First-principles data

Calculations on Pt on Zr's site in monoclinic ZrO2 in P21/c (charge +2, spin 1, about C1 symmetry, nucleus: O with 1 Pt at 1.98 Å and 3 Zr at 2.24 to 2.45 Å, 2.94 Å from the atom with the most spin) with HSE06 hybrid DFT (remark: a lower, rearranged state exists) yield an isotropic ¹⁷O hyperfine coupling a of -5.03 MHz, an axial ¹⁷O hyperfine coupling b (A∥ = a + 2b) of -11.2 MHz, a quadrupole coupling eQVzz/h of ¹⁷O of -6.51 MHz, a field-gradient asymmetry η of 0.34, a net spin on the atom (in its Voronoi cell) of 0.133 electrons and a net s spin on the atom (in its PAW sphere) of 0.002 electrons. With r2SCAN meta-GGA, we obtain for molybdenum silicide (Mo5Si3) in I4/mcm (W5Si3-type crystal, [110] tensile test, cell otherwise free to relax) a true tensile stress (at 1% tensile strain) of 3.68 GPa, a true tensile stress (at 2.5% tensile strain) of 8.62 GPa, a true tensile stress (at 5% tensile strain) of 15.5 GPa, a true tensile stress (at 7.5% tensile strain) of 20.5 GPa and a true tensile stress (at 10% tensile strain) of 24.1 GPa. With PBEsol + harmonic transition-state theory on rescaled r2SCAN geometries and vibrations, we obtain for interstitial O (O_i) diffusion in vanadium nitride (V2N) in P-31m (easiest diffusion direction, lying in (001)) (remark: not checked against measurements; one saddle of the network is mostly a move of host atoms, with an assumed prefactor) a log10 of the diffusivity in m²/s (100 °C) of -30.4, a log10 of the diffusivity in m²/s (400 °C) of -19.9, a log10 of the diffusivity in m²/s (800 °C) of -15.1, an activation energy of diffusion (Arrhenius slope at 400 °C) of 1.73 eV and a log10 of the diffusion prefactor D0 in m²/s (400 °C) of -6.9. Calculations on the gas-phase dissociative ionization e⁻ + Cr(CO)4(NCMe) → Cr(CO)4⁺ + MeCN + 2 e⁻ (NCMe: acetonitrile) with r2SCAN-D4//ωB97X-D3(BJ) (remark: not checked against measurements; a ground state's spin is unsure) yield a thermochemical threshold energy at 0 K of 9.22 eV. Calculations on an O vacancy with added H near the interface of Al-doped HfO2/SiO2 on Si(001) (0.5 Å into the amorphous SiO2 from interface 2, the first interface of SiO2 with HfO2) with TASK (remark: one site in one model; one charge is only metastable; includes a wider rearrangement of the stack; the same calculation in HSE06 missed its lab check) yield a transition level above valence band of Si (+1/0) of 1.60 eV. With LAK on r2SCAN geometries, we obtain for an In atom (neighbours O at 2.19, 2.20, 2.20, 2.29 and 2.63 Å; H at 1.76 Å; nearest metal Zn at 3.03 Å; 1.76 Å from the defect) at an O vacancy holding two H (charge 0; as two H on metals; the missing O was bonded to 2 In and 2 Zn; nearest metals In at 2.0 Å, Zn at 2.0 Å, Zn at 2.2 Å, In at 2.7 Å and Ga at 3.3 Å) in InGaZnO4 (amorphous, quench rate = 3 K/ps) (remark: such values missed their lab check, which had only other elements; a learned potential made the glass) a quadrupole coupling C_Q of ¹¹⁵In of -327 MHz and a field-gradient asymmetry η of 0.38. Calculations on a shorted capacitor of wurtzite Al0.67Sc0.33N (0001) between Ti-ended TiN(111) electrodes (8 cation planes thick, ordered alloy with zigzag chains of the rarer cation, rock-salt TiN strained to fit the film, abrupt single-domain model, polarized from bottom to top, with one added H atom in the layer of cation plane 5 from the bottom, one per 55 Å², neutral cell) with r2SCAN+rVV10 (remark: not checked against measurements; the electrode is strained by up to 5.6%) yield a distance from the added H to the nearest Sc (after relaxation) of 2.19 Å, a distance from the added H to the nearest N (after relaxation) of 1.03 Å and a distance from the added H to the nearest Al (after relaxation) of 2.09 Å. Calculations on K migration by the interstitial mechanism in rhombohedral LaAlO3 in R-3c (path: the lowest for long-range travel, charge +1) with r2SCAN meta-GGA (remark: rough, as the host's stress is far from linear; a rival form or path lies close; it may have changed its form; not checked against measurements) yield a migration barrier at +1% strain under uniaxial stress along [100] in the most favourable orientation of 1.290 eV. Calculations on the breaking of the Si-N bond by F⁻(aq) in silicon nitride modeled as the cluster SiF3-NHSiH3 (6 extra explicit H2O, [etchant] = 1 M, associative pathway) with ωB97M-V/SMD//B3LYP-D4 (remark: this method missed its lab check; in ωB97M-V/SMD it lies below a neighboring minimum, so is no barrier from that side) yield a Gibbs energy of the fourth transition state relative to the separated reactants (2 H transfers, 25 °C) of -14.8 kJ/mol. With PBEsol on HSE06 geometries, we obtain for Ta on Hf's site in HfZrO4 in Pc (polar orthorhombic phase, Hf and Zr in alternate (001) planes, charge -2, spin 1/2, about C1 symmetry, nucleus: Zr with 7 O at 2.04 to 2.25 Å, 3.4 Å from the atom with the most spin) (remark: hardly checked against measurements for such a metal; this charge is never the stable one; the isotropic part is numerically unsure by about 3 MHz; the isotropic part lacks core polarization) an isotropic ⁹¹Zr hyperfine coupling a of -11.9 MHz. With r2SCAN ΔSCF, we obtain for a Ga atom (neighbours O at 1.78, 1.85 and 1.95 Å; H at 1.53 Å; nearest metal Ga at 3.17 Å; 1.53 Å from the defect) at an O vacancy holding two H (charge 0; as two H on metals; the missing O was bonded to 1 In and 2 Ga; nearest metals Ga at 1.6 Å, Ga at 2.1 Å, In at 2.4 Å, Ga at 3.2 Å and Ga at 3.6 Å) in amorphous In-Ga mixed oxide with a molar In-to-Ga ratio of 1:5 (remark: not checked against measurements; a learned potential made the glass) a core-level Ga 2p binding-energy shift (relative to its element's mean in the defect-free film) of -0.85 eV. Calculations on a Cl atom (bonded to Ta, and to Hf of the surface; one of 2 alike) of intact adsorbed TaCl5 on amorphous HfO2 with 6.7 F atoms/nm² (adsorption density 0.84 nm⁻²) with r2SCAN+rVV10 (remark: one small patch, and a learned potential made the glass; the surface is metastable, as it has a lower form) yield a bond length Cl-Ta of 2.45 Å, a bond length Cl-Hf (to the surface) of 2.74 Å and a height above the adsorbate-free surface's top heavy atom of -0.8 Å. With optB86b-vdW on r2SCAN geometries, we obtain for Ag migration by the vacancy mechanism in NbN in P-6m2 (on Nb's site, paired with a vacancy of Nb) (remark: the same calculation in r2SCAN missed its lab check) an activation energy of diffusion at a fixed vacancy concentration of 2.12 eV. Calculations on the reaction Sb2(g) → Sb2* (adsorption of a growth species) on bare InP(111)A-(2×2) (surface supercell of 1.80 nm²) with rev-vdW-DF2//r2SCAN+rVV10 (remark: not checked against measurements) yield an adsorption energy (negative if bound) of -1.89 eV. With r2SCAN on HSE06 geometries, we obtain for a substitutional Cl dopant in diamond cubic Si in Fd-3m (charge 0, spin 1/2, about C1 symmetry, nucleus: Si with 3 Si at 2.31 Å, 4.35 Å from the atom with the most spin) (remark: may be spin-contaminated; rough, as it's sensitive to the k-mesh; the isotropic part lacks core polarization) an isotropic ²⁹Si hyperfine coupling a of 134 MHz and an axial ²⁹Si hyperfine coupling b (A∥ = a + 2b) of 42.2 MHz. With RPBE, we obtain for W-for-Si substitution at the (011) twin boundary of MnP-structure NiSi (solute concentration per unit boundary area: 1.51 nm⁻²) (remark: not checked against measurements) a segregation energy from the same sort of site in bulk NiSi (negative if bound) (most stable site) of -0.05 eV. With PBE0-D3(BJ)//ωB97X-D3(BJ), we obtain for the gas-phase dissociative ionization e⁻ + Si(OMe)3(dmae) → Si(OMe)2(dmae) + OCH3⁺ (rearranged) + 2 e⁻ (dmae: 2-dimethylaminoethoxo) (remark: not checked against measurements) a thermochemical threshold energy at 0 K of 12.18 eV. Calculations on the aqueous cleavage of the Ga-O bond of Ga(OH)2(H2O)-OSn(OH)3 (a cluster model of an oxide of In, Ga, Zn or Sn, such as IGZO or ITO) by oxalic acid (explicit solvation by 3 further H2O, 1 mol dm⁻³ etchant, mechanism in which the metal first coordinates the new ligand) with LC-ωPBE-D3(BJ)/SMD//B3LYP-D4 (remark: this method missed its lab check; the metal has fewer neighbors than in many solids, so may react far more easily than its film; the metal may hold too few waters; ωB97M-V's barriers on metals are below measured ones; forms with a further bridge, which can be much lower, were left out) yield a Gibbs energy barrier at 25 °C (largest rise from the reactants or any minimum reached first) of 50.4 kJ/mol and a log10 of the Eyring rate per bond in s⁻¹ (25 °C, 1 mol/L of etchant) of 4.0. With rev-vdW-DF2, we obtain for the reaction NiCp(NO)(g) + 2 AlI3(g) + 4 H2(g) → NiAl(s) + AlCp(g) + 1/2 N2(g) + H2O(g) + 6 HI(g) (remark: this method missed its lab check, putting depositions too far uphill) an electronic reaction energy of 2.49 eV, a reaction free energy with each gas at 1 bar (200 °C) of 1.33 eV, a reaction free energy with each gas at 1 bar (300 °C) of 1.09 eV and a reaction free energy with each gas at 1 bar (400 °C) of 0.86 eV. Calculations on interstitial H in amorphous SnO2 (156-atom sample no. 4, Fermi level at the conduction band minimum, against ½H2) with HSE06 (relaxed in HSE06) (remark: a learned potential made the glass; not checked against measurements) yield a formation energy at the most stable site (charge +1) of -1.90 eV and a formation energy at the most stable site (charge -1, counting only the hydride at -1) of 0.37 eV. Calculations on Al(N(CH3)2)2(EtCp)(ads) → Al(N(CH3)2)2(ads) + EtCp(ads) on RuAl(110) with mixed Al/Ru termination with RPBE//rev-vdW-DF2 yield an energy of the transition state relative to the gas-phase reactant of -0.40 eV. Calculations on an O atom (bonded to 1 In and 3 Zn at 1.96 to 2.25 Å) in amorphous In-Zn mixed oxide with a molar In-to-Zn ratio of 1:5 (melt-quench model no. 4, without defects) with r2SCAN with semicore states (remark: such values missed their lab check; a learned potential made the glass) yield a quadrupole coupling C_Q of ¹⁷O of -1.81 MHz. Calculations on an ordered monolayer of the sulfonic acid C4H10O3S (R-SO3H → RSO3* + ½ H2, R = butyl) on pristine (111) facet of Rh (packing density 3.22 molecules/nm², 1 per supercell) with rev-vdW-DF2 (remark: this kind of calculation missed its lab check) yield a monolayer thickness (from the uncoated surface's top atom to the molecules', not counting H) of 5.4 Å. With r2SCAN ΔSCF on r2SCAN+rVV10 geometries, we obtain for a surface Pd atom (bonded to 9 Pd, and to Cl of the adsorbate; level with the adsorbate-free surface's top heavy atom; one of 2 alike) beside reacted HCl (split into Cl (on Pd) and H (on Pd)) on pristine palladium (111) substrate (adsorption density 0.95 nm⁻²) (remark: other products may be lower) a core-level Pd 3d5/2 binding energy (from the Fermi level, calibrated to one measured line) of 335.03 eV, a core-level Pd 3d5/2 binding-energy shift (relative to the substrate's own line) of -0.05 eV, an initial-state part of the Pd 3d5/2 shift (relative to the substrate's own line) of -0.16 eV and a final-state (screening) part of the Pd 3d5/2 shift (relative to the substrate's own line) of 0.11 eV.